Calculations on monoclinic Na2In2TeS6 in C2/m, monoclinic with r²SCAN yield an enthalpy of formation of -0.77 eV atom⁻¹.
With r²SCAN, we obtain for tetragonal SrCuSn3 in I4mm, tetragonal a ρλ along the worst axis of 70.1 ×10⁻¹⁶ Ω m².
Calculations on tetragonal Ca2Pt4Sn3Bi in P-4m2, tetragonal with r²SCAN yield a density of electronic states at ε_F of 0.43 per eV per atom.
With HSE06, we obtain for monoclinic C22H12S in P21, monoclinic a calculated smallest valence-to-conduction band separation at the same k-point of 2.60 eV and a calculated E_g^SOC of 2.49 eV.